Simulation summary

compound  space group  system  method  remark  result
tetragonal S2TeZn3  I-4m2, No. 119  -1.5% biaxial strain parallel to (001)  Stillinger-Weber (force field)  -  wavenumber of the lowest-lying optical phonon at the Brillouin zone centre (negative if imaginary) 90.87 cm-1
tetragonal yttrium scandium nitride YScN2  P4/mmm, No. 123  applied [001]–[110] shear of +3.6%  DFT-PBE  without LO-TO splitting  ω_max(Γ) 512 cm-1
cubic strontium titanium lead oxide Sr2TiPbO6  Fm-3m, No. 225  -  DFT-PBEsol  -  calculated density 6.541 g/cm³; average nearest-neighbor distance 2.142 Å; a-axis length 8.115 Å; average distance from the Sr site to its 12 nearest neighbors 2.871 Å
orthorhombic barium lead tin oxide BaPbSn2O6  Amm2, No. 38  -  DFT-PBEsol  -  calculated Eg^dir 1.750 eV